{"formula": "Ga2Ca5Ge5", "sg": "C2/m, monoclinic", "xc": "r2SCAN", "⟨q_Bader⟩(Ca) [e]": 1.37, "⟨q_Bader⟩(Ga) [e]": -0.39, "⟨q_Bader⟩(Ge) [e]": -1.22}
{"formula": "Sr6P3S", "sg": "P2_1/c, monoclinic", "xc": "r2SCAN+rVV10", "⟨q_Bader⟩(Sr) [e]": 1.36, "⟨q_Bader⟩(P) [e]": -2.17, "⟨q_Bader⟩(S) [e]": -1.65}
{"formula": "C13H4BF10NO2S", "sg": "P-1, triclinic", "xc": "r2SCAN+rVV10", "⟨q_Bader⟩(C) [e]": 0.39, "⟨q_Bader⟩(H) [e]": 0.21, "⟨q_Bader⟩(B) [e]": 2.16, "⟨q_Bader⟩(O) [e]": -1.38, "⟨q_Bader⟩(N) [e]": -1.74, "⟨q_Bader⟩(S) [e]": 3.13}
{"formula": "HfBa2P2N6", "sg": "R-3m, rhombohedral", "xc": "r2SCAN", "⟨q_Bader⟩(Ba) [e]": 1.52, "⟨q_Bader⟩(Hf) [e]": 2.60, "⟨q_Bader⟩(P) [e]": 3.23, "⟨q_Bader⟩(N) [e]": -2.02}
{"formula": "Ba4Au3Ge20", "sg": "Pm-3n", "xc": "r2SCAN", "⟨q_Bader⟩(Ba) [e]": 1.40, "⟨q_Bader⟩(Au) [e]": -0.80, "⟨q_Bader⟩(Ge) [e]": -0.16}
{"formula": "InZnCu2Se4", "sg": "I-42m, tetragonal", "xc": "r2SCAN", "⟨q_Bader⟩(Cu) [e]": 0.48, "⟨q_Bader⟩(Zn) [e]": 0.80, "⟨q_Bader⟩(In) [e]": 1.12, "⟨q_Bader⟩(Se) [e]": -0.72}
{"formula": "InNi5Sr", "sg": "R-3m, rhombohedral", "xc": "r2SCAN", "⟨q_Bader⟩(Sr) [e]": 1.27, "⟨q_Bader⟩(Ni) [e]": -0.30, "⟨q_Bader⟩(In) [e]": 0.24}
{"formula": "YRh5InAs2", "sg": "P4/mmm", "xc": "r2SCAN", "⟨q_Bader⟩(Y) [e]": 1.85, "⟨q_Bader⟩(Rh) [e]": -0.42, "⟨q_Bader⟩(In) [e]": 0.79, "⟨q_Bader⟩(As) [e]": -0.28}
{"formula": "K8Na3Tl13", "sg": "R-3m", "xc": "r2SCAN", "⟨q_Bader⟩(K) [e]": 0.71, "⟨q_Bader⟩(Na) [e]": 0.76, "⟨q_Bader⟩(Tl) [e]": -0.61}
{"formula": "Na4US5", "sg": "I4/m", "xc": "r2SCAN", "⟨q_Bader⟩(Na) [e]": 0.86, "⟨q_Bader⟩(U) [e]": 2.20, "⟨q_Bader⟩(S) [e]": -1.13}
{"formula": "YNa2RbI6", "sg": "C2, monoclinic", "xc": "r2SCAN+rVV10", "⟨q_Bader⟩(Rb) [e]": 0.81, "⟨q_Bader⟩(Na) [e]": 0.87, "⟨q_Bader⟩(Y) [e]": 1.99, "⟨q_Bader⟩(I) [e]": -0.76}
{"formula": "NbO2", "sg": "P2_1/c, monoclinic", "xc": "r2SCAN", "⟨q_Bader⟩(Nb) [e]": 2.46, "⟨q_Bader⟩(O) [e]": -1.23}
{"formula": "U2CuBa3S9", "sg": "Cm, monoclinic", "xc": "r2SCAN+rVV10", "⟨q_Bader⟩(Ba) [e]": 1.56, "⟨q_Bader⟩(Cu) [e]": 0.81, "⟨q_Bader⟩(U) [e]": 2.09, "⟨q_Bader⟩(S) [e]": -1.08}
{"formula": "CuSbTe2", "sg": "Pna2_1, orthorhombic", "xc": "r2SCAN+rVV10", "⟨q_Bader⟩(Cu) [e]": 0.21, "⟨q_Bader⟩(Sb) [e]": 0.53, "⟨q_Bader⟩(Te) [e]": -0.37}
{"formula": "K3SiSe3", "sg": "C2/m, monoclinic", "xc": "r2SCAN+rVV10", "⟨q_Bader⟩(K) [e]": 0.80, "⟨q_Bader⟩(Si) [e]": 1.66, "⟨q_Bader⟩(Se) [e]": -1.36}
{"formula": "SnPtS3", "sg": "Pnma, orthorhombic", "xc": "r2SCAN+rVV10", "⟨q_Bader⟩(Pt) [e]": 0.53, "⟨q_Bader⟩(Sn) [e]": 1.08, "⟨q_Bader⟩(S) [e]": -0.54}
{"formula": "Mo3VP2", "sg": "Immm, orthorhombic", "xc": "r2SCAN", "⟨q_Bader⟩(V) [e]": 0.91, "⟨q_Bader⟩(Mo) [e]": 0.49, "⟨q_Bader⟩(P) [e]": -1.19}
{"formula": "Ga3AgCa", "sg": "Cmcm, orthorhombic", "xc": "r2SCAN", "⟨q_Bader⟩(Ca) [e]": 1.42, "⟨q_Bader⟩(Ag) [e]": -0.79, "⟨q_Bader⟩(Ga) [e]": -0.21}
{"formula": "La6CuAu5", "sg": "Immm", "xc": "r2SCAN", "⟨q_Bader⟩(La) [e]": 1.45, "⟨q_Bader⟩(Cu) [e]": -1.08, "⟨q_Bader⟩(Au) [e]": -1.53}
{"formula": "CdCu3K2F12", "sg": "R-3m, rhombohedral", "xc": "r2SCAN", "⟨q_Bader⟩(K) [e]": 0.94, "⟨q_Bader⟩(Cu) [e]": 1.67, "⟨q_Bader⟩(Cd) [e]": 1.53, "⟨q_Bader⟩(F) [e]": -0.70}
{"formula": "Y4BiAs2Se", "sg": "P2/m", "xc": "r2SCAN+rVV10", "⟨q_Bader⟩(Y) [e]": 1.77, "⟨q_Bader⟩(Bi) [e]": -1.69, "⟨q_Bader⟩(As) [e]": -1.94, "⟨q_Bader⟩(Se) [e]": -1.51}
{"formula": "Zn17MgLa", "sg": "R3m, rhombohedral", "xc": "r2SCAN", "⟨q_Bader⟩(La) [e]": 1.34, "⟨q_Bader⟩(Mg) [e]": 1.57, "⟨q_Bader⟩(Zn) [e]": -0.17}
{"formula": "Cs2TlBr5", "sg": "Pnma", "xc": "r2SCAN+rVV10", "⟨q_Bader⟩(Cs) [e]": 0.85, "⟨q_Bader⟩(Tl) [e]": 1.10, "⟨q_Bader⟩(Br) [e]": -0.56}
{"formula": "MnIrPtGa", "sg": "I-4m2", "xc": "r2SCAN", "⟨q_Bader⟩(Mn) [e]": 0.99, "⟨q_Bader⟩(Ir) [e]": -0.87, "⟨q_Bader⟩(Pt) [e]": -0.88, "⟨q_Bader⟩(Ga) [e]": 0.76}
{"formula": "Fe4Pt", "sg": "I4/m", "xc": "r2SCAN", "⟨q_Bader⟩(Fe) [e]": 0.26, "⟨q_Bader⟩(Pt) [e]": -1.05}
{"formula": "Cs2NaMoF6", "sg": "Fm-3m", "xc": "r2SCAN+U", "⟨q_Bader⟩(Cs) [e]": 0.92, "⟨q_Bader⟩(Na) [e]": 0.91, "⟨q_Bader⟩(Mo) [e]": 2.14, "⟨q_Bader⟩(F) [e]": -0.81}
{"formula": "Ba2SrPt4Sn3", "sg": "P-4m2", "xc": "r2SCAN", "⟨q_Bader⟩(Ba) [e]": 1.32, "⟨q_Bader⟩(Sr) [e]": 1.29, "⟨q_Bader⟩(Pt) [e]": -1.23, "⟨q_Bader⟩(Sn) [e]": 0.34}
{"formula": "AuVTi2C", "sg": "P4/mmm, tetragonal", "xc": "r2SCAN", "⟨q_Bader⟩(Ti) [e]": 1.56, "⟨q_Bader⟩(V) [e]": 1.15, "⟨q_Bader⟩(Au) [e]": -2.09, "⟨q_Bader⟩(C) [e]": -2.17}
{"formula": "FeMn3Ca2Sr2O12", "sg": "Pm, monoclinic", "xc": "r2SCAN+U", "⟨q_Bader⟩(Sr) [e]": 1.61, "⟨q_Bader⟩(Ca) [e]": 1.62, "⟨q_Bader⟩(Mn) [e]": 2.00, "⟨q_Bader⟩(Fe) [e]": 1.97, "⟨q_Bader⟩(O) [e]": -1.21}
{"formula": "In14Ru5Y16", "sg": "P2/m, monoclinic", "xc": "r2SCAN", "⟨q_Bader⟩(Y) [e]": 1.49, "⟨q_Bader⟩(Ru) [e]": -1.88, "⟨q_Bader⟩(In) [e]": -1.03}
{"formula": "Co5V3Ti4", "sg": "Amm2, orthorhombic", "xc": "r2SCAN", "⟨q_Bader⟩(Ti) [e]": 1.26, "⟨q_Bader⟩(V) [e]": 0.34, "⟨q_Bader⟩(Co) [e]": -1.21}
{"formula": "ScMnCoSi2", "sg": "I-4m2", "xc": "r2SCAN", "⟨q_Bader⟩(Sc) [e]": 1.60, "⟨q_Bader⟩(Mn) [e]": 0.29, "⟨q_Bader⟩(Co) [e]": -0.47, "⟨q_Bader⟩(Si) [e]": -0.71}